{"compound": "MgZrN2", "space_group": "R-3m", "method": "HSE06", "remark": "or more", "smallest HSE06-calculated vertical energy difference between the electron band and the next band near the CB edge [eV]": 3}
{"compound": "Ca2In2O5", "space_group": "Ima2", "method": "HSE06", "remark": "or more", "smallest HSE06-calculated vertical energy difference between the electron band and the next band near the CB edge [eV]": 3}
{"compound": "BiInO4", "space_group": "P2/c", "system": "carriers: electrons", "method": "HSE06", "remark": "or more", "smallest HSE06-calculated vertical energy difference between the electron band and the next band near the CB edge [eV]": 3}
{"compound": "BaSrO2", "space_group": "R-3m", "method": "HSE06", "remark": "or more", "smallest HSE06-calculated vertical energy difference between the electron band and the next band near the CB edge [eV]": 3}
{"compound": "Mg2CdO3", "space_group": "Cmc21", "method": "HSE06", "remark": "or more", "smallest HSE06-calculated vertical energy difference between the electron band and the next band near the CB edge [eV]": 3}
{"compound": "GaGeO3", "space_group": "P-31m", "method": "HSE06", "remark": "or more", "smallest HSE06-calculated vertical energy difference between the electron band and the next band near the CB edge [eV]": 3}